harmonic transition-state theory on r2SCAN+rVV10//rev-vdW-DF2 run on elementary step CH₃CH₂NHCH₃* + * → CH₃CHNHCH₃* + H* on Ru(101̄5) (remark: the same calculation in rev-vdW-DF2 missed its lab check on barriers) finished: log10 of the forward rate coefficient in s⁻¹ at 200 °C = 8.7, log10 of the forward rate coefficient in s⁻¹ at 300 °C = 9.4, log10 of the forward rate coefficient in s⁻¹ at 400 °C = 9.9, log₁₀(k_−1/s⁻¹), reverse step, per site with θ = 1 for each reacting adsorbate, T = 300 °C = 4.7, log10 of the fraction of gas-phase collisions with the surface that lead to reaction at 300 °C = 0.0
harmonic transition-state theory on optB88-vdW//rev-vdW-DF2 run on reaction Mo(N(CH3)2)4* → Mo(CH3NCH2)(N(CH3)2)3* + H* on Mo(110) precovered with 3.4 C2H5 per nm², A = 1.75 nm² (remark: the same calculation in rev-vdW-DF2 missed its lab check on clean surfaces' barriers; may be too fast, as any rise to the separated fragments isn't counted) finished: log10 of the forward rate coefficient in s⁻¹ at 200 °C = 8.2, log10 of the forward rate coefficient in s⁻¹ at 300 °C = 9.1, log10 of the forward rate coefficient in s⁻¹ at 400 °C = 9.6, log10 of the probability of reaction per impinging gas molecule at 300 °C, provided the layer does not block it = 0.0
harmonic transition-state theory on r2SCAN+rVV10//rev-vdW-DF2 run on surface reaction CH₃CH₂OH* + F* ⟶ CH₃CH₂O* + HF* on the Rh(111) slab (remark: the same calculation in rev-vdW-DF2 missed its lab check on barriers; a lower minimum lies just before the saddle; the slab's lower magnetic state isn't used) finished: log10(k_f/s⁻¹) at 200 °C, per site at unit coverages = 11.6, log10(k_f/s⁻¹) at 300 °C, per site at unit coverages = 11.9, log10(k_f/s⁻¹) at 400 °C, per site at unit coverages = 12.2
harmonic transition-state theory on RPBE//rev-vdW-DF2 run on reaction BF* + H* → HF* + B* on Ir(111) (remark: the saddle is only one stage's, and another may be higher; DFT didn't follow the whole path) finished: log10(k_f/s⁻¹) at 200 °C, per site at unit coverages = -11.2, log10(k_f/s⁻¹) at 300 °C, per site at unit coverages = -7.0, log10(k_f/s⁻¹) at 400 °C, per site at unit coverages = -4.0, log₁₀(k_−1/s⁻¹), reverse step, per site with θ = 1 for each reacting adsorbate, T = 300 °C = 10.0